{"compound": "amorphous Si3N4 with 4.3 NH2 and 4.3 NH per nm²", "system": "methoxo(methyl)bis(methylcyclopentadienyl)hafnium adsorbed, 1.16 nm² cell", "method": "ωB97M-V//r²SCAN+rVV10", "remark": "not checked against measurements; one patch of a glass that a learned potential made; the slab has a lower form", "molecular adsorption energy (negative if bound) [eV]": -1.17}